amorphous InGaZnO4 of low density (4.75 g/cm³), In atom (bonded to 5 O; 2.49 Å from the defect) at an O vacancy holding two H (charge +2; as one H on metal and a hydroxyl; the missing O was bonded to 2 In, 1 Ga and 1 Zn; nearest metals Ga at 1.9 Å, In at 2.2 Å, In at 2.6 Å, Zn at 2.6 Å and Zn at 3.5 Å) by r2SCAN meta-GGA (remark: such values missed their lab check, which had only other elements; a learned potential made the glass) → ¹¹⁵In quadrupolar coupling constant C_Q 184 MHz, EFG asymmetry parameter η 0.84